Q: What does TASK give for a near-interfacial O vacancy in the Al2O3/InP(001) heterostructure (In-terminated substrate) (0.1 Å into the amorphous Al2O3 from interface 1, the upper cation-terminated (001) face of InP against Al2O3, at a site bonded to 1 Al + 2 In) (remark: one site in one model; includes a wider rearrangement of the stack; not converged with the cell's size; a charge may be bound only by the small cell; the same calculation in HSE06 missed its lab check)?
A: The effective correlation energy U for defect charge q = 0 is 1.72 eV.

Task: estimate the HSE06 result for the Cd-Ca pair (Cd_Ga–Ca_Ga) in alpha-GaN (charge +1, spin 3/2, about C1 symmetry, nucleus: Ga with 4 N at 1.92 to 1.96 Å, 1.96 Å from the atom with the most spin, the lower in isotropic coupling's size of 2 such) (remark: a state with opposed spins is lower; the ground state is unsure; the isotropic part lacks core polarization).
Answer: gallium-69 hyperfine parameter along the principal axis of weakest coupling -31.5 MHz, middle principal value of A(⁶⁹Ga) by magnitude -32.9 MHz and largest-magnitude principal value of the ⁶⁹Ga hyperfine tensor -33.6 MHz

Task: estimate the r2SCAN result for the complex of an interstitial O atom and a substitutional S_Ru defect in Ru (P6_3/mmc) (96 atoms in the defect-free supercell) (remark: not checked against measurements; the interaction reaches far, so further shells and periodic images may matter; only an order of magnitude, with no vibrational entropy).
Answer: log₁₀ K_pair at 100 °C (dilute-limit equilibrium ratio of pair concentration to the product of isolated-solute concentrations, all per host atom) 17.0 and log₁₀ K_pair at 400 °C (dilute-limit equilibrium ratio of pair concentration to the product of isolated-solute concentrations, all per host atom) 9.5

Q: What does CCSD(T) with measured sublimation enthalpies and rev-vdW-DF2's formation energy of the solid give for the net reaction WCl5 (gas) + 9/2 SiH4 (gas) ⟶ WSi2 (solid) + 5/2 SiCl2 (gas) + 9 H2 (gas)?
A: The heat of reaction at 298 K (ΔH) is -1.73 eV.

Task: estimate the PBEsol ΔSCF on r²SCAN+rVV10 geometries result for a surface Ni atom (bonded to 4 Si, and to Cl of the adsorbate; 0.2 Å above the adsorbate-free surface's top heavy atom) beside intact adsorbed InCl3 on bare NiSi (010) substrate (Pnma axes, b < a, c) (surface coverage 0.89 nm⁻²) (remark: its lab check passed, but had no case like this; the thin slab distorts; the surface is metastable, as it has a lower form; partly dissociated, with a bond stretched by over 18%; its calibration, in a metal, may not carry over; at best metastable, as a reacted form is lower).
Answer: Ni 2p3/2 core-level binding energy (CLBE, Fermi-level reference, aligned to one measured peak) 852.88 eV

Task: estimate the HSE06 on r²SCAN geometries result for an O atom (bonded to 2 Ga and 1 Zn at 1.83 to 1.98 Å) in amorphous gallium zinc oxide with an atomic Ga:Zn ratio of 2:1 (pristine, quenched model 4) (remark: such values missed their lab check; a learned potential made the glass).
Answer: C_Q(¹⁷O) 5.08 MHz

Q: What does r2SCAN give for an O atom (bonded to 2 Ga and 1 Zn at 1.83 to 1.98 Å) (the lower in coupling of 2 such) in amorphous gallium zinc oxide with an atomic Ga:Zn ratio of 1:1 (pristine, quenched model 6) (remark: such values missed their lab check; a learned potential made the glass)?
A: The C_Q(¹⁷O) is 4.82 MHz and the quadrupolar asymmetry is 0.37.

Q: What does ωB97X-D3(BJ) give for the gas-phase protolysis Nb((CH3)3CN)(N(CH3)2)3 + CH3OH → Nb((CH3)3CN)(N(CH3)2)2(CH3O) + HN(CH3)2?
A: The first reactant's reacting Nb–N bond length is 2.00 Å, the Mayer bond order of the reacting Nb-N bond in the first reactant is 0.85, the Hirshfeld charge of Nb in the first reactant is 0.78 e, the R_H–O (reacting bond in reactant 2) is 0.96 Å and the H-O Mayer BO (reacting bond, reactant 2) is 0.98.